Ca6Si2SO (C2/m) / PBEsol+D3(BJ) (remark: doubtful: the cell and its end members may not have kept one structure) / alloy formation enthalpy from the Imma parent compounds Ca3SiO and Ca3SiS: 33.18 meV per atom